At the r2SCAN+rVV10 level, a top Hf atom (originally bonded to 6 F) carrying 4 H (the surface has 4 F fewer) on HfF4(100) surface (1.52 nm² cell) shows a net Bader charge on the Hf atom of 2.54 e, a total Bader charge of the ligands of -2.19 e, an outward shift of the Hf atom of -0.38 Å, a minimum Hf-surface bond length of 2.12 Å and a CN of Hf to the surface (remaining bonds, excluding ligands) of 2.
According to r2SCAN on r2SCAN+rVV10 geometries, a free-standing (001) film of 6 cation layers cut from polar orthorhombic (Pca21) Hf0.5Zr0.5O2 (polar axis c, Hf and Zr in alternate planes, 1×2 cell, with 2 × (OH⁻ added on the positive face and H⁺ added on the negative face), doped with 1 Ti for Hf per 53 Å² cell, dopants in the outermost cation layer at the polarization's positive face) (remark: not checked against measurements; sensitive to the arrangement of H) has a change in E_vac(positive polar face) − E_vac(negative polar face) due to doping of -0.10 eV.
At the r2SCAN level, dissolved Fe in CuAl2 (I4/mcm) (rich limits set by the pure elements or spontaneous vacancies, ignoring other compounds) (remark: this method missed its lab check; this route is in doubt) shows an equilibrium E_a for Al-vacancy-assisted diffusion from the ground-state site, Cu-rich of 2.22 eV and a Q (V_Al mechanism, equilibrium, Al-rich, from the most stable site) of 3.19 eV.
At the r2SCAN level, O solute at the Σ9(114)[1-10] STGB in bcc W (one solute atom per 0.85 nm²) (remark: only its sign was checked against measurements) shows a Rice-Wang change in work of separation per solute atom, solute at its most stable site on either fracture surface (negative if embrittling) of -2.04 eV and a change in the Griffith work of interfacial separation due to the solute (most stable site on either fracture surface) of -0.38 J/m².
According to PBEsol ΔSCF on r2SCAN+rVV10 geometries, a C atom (bonded to 3 H and C) of intact adsorbed BuNH2 on Ru(0001) with one hcp-bound O atom per four top-layer Ru atoms (2×2 periodicity) (coverage 0.99 per nm²) (remark: not checked against measurements; the hole is probably overscreened in this small cell) has a core-level C 1s binding-energy shift (relative to C bonded to 3 H and C in gaseous BuNH2, after adding the adsorbate-free surface's work function) of -0.73 eV.
At the r2SCAN level, a Ga atom (bonded to 4 O; 3.97 Å from the defect) at an O vacancy holding one H (charge -1; as H on metal; the missing O was bonded to 2 In, 1 Ga and 1 Zn; nearest metals In at 2.0 Å, In at 2.2 Å, Ga at 2.2 Å, Zn at 2.3 Å and Ga at 3.5 Å) in amorphous indium gallium zinc oxide with an atomic ratio of In:Ga:Zn = 1:3:2 (remark: such values missed their lab check; a learned potential made the glass; metals trap two of the electrons, and in HSE06 such forms are almost never as stable as charge +1) shows a C_Q(⁷¹Ga) of 16.2 MHz and an asymmetry parameter η of the electric field gradient tensor of 0.31.
According to HSE06 at r2SCAN's lattice, a nearest-neighbor Ge_{Si}–F_{O} pair in alpha-quartz SiO2 (charge 0, C1 symmetry, local vibrational mode: the only one, mainly a stretch of Si-F, in a phonon gap) (remark: its lab check passed, but had no case like this) has a mode frequency (harmonic) of 960 cm-1.
According to r2SCAN + transition-state theory, O vacancy in amorphous In–Ga–O with a cation ratio In:Ga of 1:1 (180-atom sample no. 7) (remark: a learned potential made the glass; not checked against measurements; corrected for the glass's own relaxation) has an activation energy of the defect's diffusivity at charge +2, 100 to 400 °C of 1.23 eV and a log10 of the Arrhenius prefactor of the diffusivity in cm²/s for charge +2 between 100 and 400 °C of -3.0.